Calculated properties

NpSi3 (P4/mmm, #123) was studied in GGA-PBEsol, where its density of states within about 0.4 eV of the Fermi level equals 1.141 states/eV per atom and its largest spin moment on one atom equals 2.162 μB.

Within GGA-PBEsol, Ir3B2(0 1 0) (Fdd2, #43) (9.0 Å film) is found to have a work function of 5.28 eV.

Within MACE-MPA-0 (machine-learned potential), a Sb-for-S substitution (site 3 of 4) in Cd6ZnS4Se3 (R3m, #160) (1 in 12) is found to have a substitution energy of 1.79 eV.

magnesium germanium nitride(1 1 0) (I-42d, #122) (6.6 Å film) was studied in r²SCAN, where its surface energy equals 1.93 J/m².

Within HSE, CdHg4Se4Te(1 0 0) (I-4m2, #119) (4.4 Å film) is found to have a calculated band gap of 1.84 eV.

Within r2SCAN+SOC, Ta5Mo2(0001) (R-3m, #166) (19.5 Å film) is found to have a density of states within about 0.2 eV of the Fermi level of 1.067 states/eV per atom.

NaCaP(1 1 0) (F-43m, #216) (4.7 Å film) was studied in GGA-PBEsol, where its ionization potential equals 3.63 eV.

Within r²SCAN, MgPbSe2 (C2/m, #12) is found to have a lattice constant a of 13.64 Å, a lattice constant b of 4.109 Å and a lattice constant c of 7.298 Å.

Within MACE-MPA-0+D3(BJ) (machine-learned potential), CsRbK4O2Cl2 (P4/m, #83) is found to have a bulk modulus of 25 GPa.

Within HSE, BaMo2F8(0 1 0) (Immm, #71) (4.2 Å film) (remark: not the ground state) is found to have a mean distance to the nearest neighbour of 2.113 Å, a distance between the film's outermost nuclei of 2.497 Å and a shortest distance between two atoms of 2.019 Å.

The (001) surface of La3In2Ga2 (C2/m) (7.8 Å film) was studied in HISS, where its density of states within about 0.2 eV of the Fermi level equals 0.717 states/eV per atom.

Hg3As2Cl2 (P-1) was studied in TPSSh, where its calculated widest gap near the Fermi level equals 1.510 eV and its calculated gap between filled and empty levels equals 1.510 eV.

lithium peroxide(0 0 1) (Pnma, #62) (12.3 Å film) was studied in HSE, where its electron affinity equals 0.99 eV.

A P-for-N substitution in Sc4SnBiN2 (P-6m2, #187) (1 in 8) was studied in r²SCAN, where its lattice constant a equals 3.390 Å, its lattice constant c equals 14.41 Å, its mean distance from the doped site to its 6 nearest neighbours equals 2.456 Å and its change in volume per atom equals 3.417 %.

A Cu-for-vanadium substitution in magnesium orthovanadate (Cmce, #64) (1 in 4) was studied in GGA-PBEsol, where its substitution energy equals 10.92 eV.

Within HSE12s, Cs2Pt2NiSe4(1 1 0) (Fmmm, #69) (11.3 Å film) is found to have a work function of 4.06 eV.

Au2Ag3Zn6 (C2/m, #12) was studied in SevenNet-l3i5 (machine-learned potential), where its energy of formation equals -0.08 eV per atom.

The neutral Sb vacancy (next to 1 Al and 3 In) in InAlSb2 (R3m, #160) (32-atom cell) was studied in DFT-LDA, where its calculated gap between filled and empty levels equals 0.000 eV.

Al3GaAs4 (P-43m, #215) was studied in GGA-PBEsol, where its Vickers hardness (empirical estimate) equals 6.066 GPa, its longitudinal speed of sound in a polycrystal equals 5.534 km/s, its transverse speed of sound in a polycrystal equals 3.135 km/s and its elastic Debye temperature equals 365.6 K.

Nb2Ir2GaSb (I-42d, #122) was studied in HSE, where its volume equals 18.7 Å³ per atom.

Within GGA-PBEsol, MgCdHgS3 (Imm2, #44) is found to have a bulk modulus of 59 GPa.

Within HSE, a neutral Ga vacancy in Au4GaSnSb2 (I4/mmm) (32-atom cell, from the pure elements) (remark: doubtful: it includes the strain energy of another functional's geometry) is found to have a defect formation energy of 0.79 eV.

Within SevenNet-l3i5 (machine-learned potential), HfTaB4(11-20) (P6/mmm, #191) (9.3 Å film) is found to have a surface energy of 2.14 J/m².

SrRh2Ga2(0 1 0) (Fddd, #70) (5.2 Å film) was studied in GAM, where its work function equals 3.83 eV.

Within HSE, a Sb-for-As substitution in Sc2PAs (P4/mmm, #123) (1 in 8) (remark: doubtful: it includes the strain energy of another functional's geometry) is found to have a substitution energy of 1.49 eV.

Within PBEsol+DMFT, Hf2CrN3(0 0 1) (I4/mmm, #139) (6.6 Å film) is found to have a largest lasting moment of a d shell in the paramagnet of 3.000 μB and a largest instantaneous moment of a d shell of 3.320 μB.

Within r²SCAN, a W-for-Ru substitution in FeSi-type ruthenium monosilicide (1 in 16) is found to have a lattice constant a of 4.718 Å, a mean distance from the doped site to its 13 nearest neighbours of 2.718 Å and a change in volume per atom of 0.621 %.

Within r2SCAN-L, a neutral Ti interstitial in Ti6CuAl (P-6m2) (24-atom cell, from the pure elements) (remark: doubtful: it includes the strain energy of another functional's geometry) is found to have a defect formation energy of 2.34 eV.

A neutral Pd vacancy (next to 1 Al, 6 Pd and 7 Sc) in Sc2Pd3Al (P-3m1) (48-atom cell, from the pure elements) was studied in r²SCAN, where its defect formation energy equals 1.99 eV.

An Y-for-La substitution in LaTiPO (P4/nmm, #129) (1 in 8) was studied in GGA-PBEsol, where its substitution energy equals 0.02 eV.

A Te-for-vanadium substitution in tetragonal scheelite bismuth orthovanadate (I41/a, #88) (1 in 4) was studied in HSE, where its lattice constant c equals 11.63 Å, its mean distance from the doped site to its 4 nearest neighbours equals 1.923 Å and its change in volume per atom equals 5.519 %.

Within HSE, Ta2BP(11-20) (P63/mmc, #194) (5.0 Å film) is found to have a work function of 4.40 eV.